{"compound": "N,N'-diisopropyl-N'',N''-dimethylguanidine adsorbed on α-cristobalite SiO2(101) with 4.9 single silanols per nm²", "system": "coverage 0.61 per nm², intact", "method": "ωB97M-V//r2SCAN+rVV10", "remark": "the same calculation in r2SCAN+rVV10 missed its lab check; at best metastable, as a reacted form is lower in r2SCAN+rVV10", "adsorbate binding energy E_b (more negative = stronger binding) [eV]": -1.20}
{"compound": "adsorbed HN(CH3)2 on Ir(111)", "method": "optB88-vdW//rev-vdW-DF2", "remark": "the same calculation in rev-vdW-DF2 missed its lab check", "adsorption energy ΔE_ads (exothermic negative) [eV]": -1.58, "E_form (ref. CH4(g), NH3(g), H2(g)) [eV]": 0.30}
{"compound": "H2 on fluorinated alpha-Al2O3(0001) with 15.3 bridge-bonded F per nm²", "system": "coverage 0.73 per nm², intact", "method": "r2SCAN+rVV10", "remark": "not checked against measurements", "adsorbate binding energy E_b (more negative = stronger binding) [eV]": -0.04}
{"compound": "SiCl4 adsorbed on fluorinated bixbyite In2O3(111), with 10.1 F per nm²", "system": "coverage 0.56 per nm², intact", "method": "RPBE-D3//r2SCAN+rVV10", "remark": "not checked against measurements; one of several forms of this termination; at best metastable, as a reacted form is lower in r2SCAN+rVV10; a bond of the surface opens", "adsorbate binding energy E_b (more negative = stronger binding) [eV]": -0.09}
{"compound": "BMe3 adsorbed on bare NiAl(110)", "system": "coverage 1.08 per nm², intact", "method": "rev-vdW-DF2", "remark": "the same calculation in r2SCAN+rVV10 missed its lab check", "adsorbate binding energy E_b (more negative = stronger binding) [eV]": -0.34}
{"compound": "NH3 on GaN(0001) covered by F at three-quarters of a monolayer, counted per top Ga atom", "system": "coverage 0.95 per nm², intact", "method": "r2SCAN+rVV10", "remark": "not checked against measurements; the slab has an unscreened polarization field; a bond of the surface opens", "adsorbate binding energy E_b (more negative = stronger binding) [eV]": -2.56}
{"compound": "AlEt3 adsorbed on bare anatase TiO2(101)", "system": "coverage 0.86 per nm², intact", "method": "RPBE-D3//r2SCAN+rVV10", "remark": "not checked against measurements; counts from the monomer, though the vapour can be largely dimers; at best metastable, as a reacted form is lower in r2SCAN+rVV10", "adsorbate binding energy E_b (more negative = stronger binding) [eV]": -1.77}
{"compound": "Si(OEt)4 adsorbed on a free monolayer of h-BN", "system": "coverage 0.74 per nm², intact", "method": "HSE06-D3//r2SCAN+rVV10", "remark": "not checked against measurements", "adsorbate binding energy E_b (more negative = stronger binding) [eV]": -0.74}